Computed values

1. AlMn₃C in Pm3̄m, NM calculation: DFT (PBEsol) (remark: doubtful: it includes the strain energy of another functional's geometry) energy relative to the FM-initialized state 119.6 meV per Mn atom
2. HfTeO₄ in Cmmm: DFT (PBE) (remark: doubtful) me* 0.45 m_e
3. W2CrO9 in Cmmm: DFT (PBE) mean density of states in a window of roughly ±0.4 eV centred on EF 0.230 states/eV per atom
4. Ni₃CoSi₄ in Pm: DFT (PBEsol) volume per atom 12 A^3/atom
5. rock-salt ZnO in Fm-3m, -0.5% biaxial strain in the (001) plane: GW (G0W0 from PBE) computed smallest direct gap 3.403 eV [experiment: unstrained ZnO (P63mc): band gap 3.2 eV (bulk)]
6. TaBiCs₄F₁₂ in P3̄m1, uniaxial strain ∥ [11̄00]: -3%: SevenNet-0+D3(BJ) (machine-learned potential) strain energy per atom 1.149 meV per atom, tension-positive uniaxial stress -0.554 GPa
7. Cu₅Ni₃ in P2/m, +0.75% biaxial strain parallel to (010): EAM (force field) volume per atom 12 A^3/atom
8. W₂CaBaO₈ in I4̄, -0.5% biaxial strain parallel to (001): HSE06@PBE computed band-gap energy 6.1 eV
9. Pb2HfTiO6 in P4mm: r2SCAN meta-GGA (remark: doubtful: it includes the strain energy of another functional's geometry) formation energy per atom -2.7 eV/atom
10. Sn₂Au₃Ni₃ in Pm, at the lattice parameters of Ni₃Cu₃Sn₂: DFT (PBE) mean density of states in a window of roughly ±0.2 eV centred on EF 0.483 states/eV per atom
11. L12 AuPd₃: PET-OMAD-S (machine-learned potential) formation energy per atom -0.1 eV/atom
12. LiTi3Se6 in P-3m1: vdW-DF-cx (remark: doubtful: it includes the strain energy of another functional's geometry) formation energy per atom -1.2 eV/atom